DFT results

formula, symmetry, method, isotropic shear modulus μ (Hill approximation) [GPa], aggregate Young's modulus Y (VRH) [GPa], elastic tensor component C11 [GPa], elastic tensor component C12 [GPa], elastic tensor component C13 [GPa], elastic tensor component C33 [GPa]
Al2 Ni1 Ru2, "I4mm, No. 107", PET-OMat-S (machine-learned potential), 85.47, 223.3, 255.4, 154.6, 162.4, 262.1